Task: estimate the HSE06 result for a Cl-on-O substitution in Mg$_{2}$(BO$_{3}$)F in Pnma (Wyck. 4c, x/a = 0.03, y/b = 0.25, z/c = 0.86).
Answer: (+1/−1) CTL above the VBM 4.76 eV and (+1/−1) CTL below the CBM 1.78 eV

Q: What does HSE06 give for N vacancy in BeCN2 in I-42d?
A: The (+1/0) CTL above the VBM is 4.25 eV and the (+1/0) CTL below the CBM is 1.55 eV.

Task: estimate the HSE06 result for a Li-on-Ca substitution in Ca$_{3}$InP$_{3}$ (calcium indium phosphide) in Pnma (Wyck. 4c, x/a = 0.27, y/b = 0.25, z/c = 0.29) (remark: further charges may be stable).
Answer: (0/−1) CTL above the VBM 0.02 eV and (0/−1) CTL below the CBM 1.66 eV

Q: What does DD-RSH-CAM give for interstitial O in YBS3O12 in C2/c?
A: The (−1/−2) CTL above the VBM is 6.07 eV and the (−1/−2) CTL below the CBM is 4.53 eV.